[hybrid DFT (HSE06)] trigonal ScSnGeSbSe2S3 (space group P3m1, no. 156) (remark: doubtful: it includes the strain energy of another functional's geometry): energy relative to the composition-weighted average of ScSnGeSbSe5 and ScSnGeSbS5 in their P3m1 forms = -7.745 meV per atom